Simulation summary

Crystal & Space group & System & Theory & Result & observed \\
\hline
CuGeBO$_4$ & I-4 & - & DFT-r2SCAN & volume 11 Å³ per atom & - \\
Sr2GaTaO6 & I4/m & - & DFT-HSE06 & ΔE$_f$ -2.9 eV atom⁻¹ & - \\
AlLiO$_2$ & P6$_3$mc & - & DFT-r2SCAN & ρ 3.37 g/cm³ & AlLiO2 (phase not stated): density = 2.55 g/cm³ \\
LaNiN & P42/mmc & - & DFT-r2SCAN & net magnetization 0.0 μB/atom & - \\
SnO$_5$Se & C2/c & - & r2SCAN+rVV10 & ΔE$_f$ -1.1 eV atom⁻¹ & - \\
ZnCuLaAsP & P3m1 & - & DFT-r2SCAN & static ε$_r$ 26 & - \\
BeTe & F-43m & - & r2SCAN+rVV10 & frequency of the lowest Γ-point optical mode 462 cm⁻¹; highest phonon frequency at Γ with the non-analytical term correction 502 cm⁻¹ & - \\
Al$_3$BeTaC$_4$ & P-3m1 & - & DFT-r2SCAN & rigidity modulus 104.6 GPa; elastic modulus 265 GPa & - \\
Y$_2$LaSi$_2$ & I4/mmm & - & DFT-r2SCAN & ΔE$_f$ -0.1 eV atom⁻¹ & - \\
CaLi$_2$P$_2$ & I4/mmm & - & DFT-r2SCAN & net magnetization 0.0 μB/atom & - \\
CuLu$_2$AgSe$_4$ & Pmn2$_1$ & nonmagnetic calculation & r2SCAN+D4 & ρ 7.51 g/cm³ & - \\
NbInHg$_2$F$_6$ & P3 & - & r2SCAN+rVV10, from the optical spectrum & ħω_p (Drude) 2.79 eV & - \\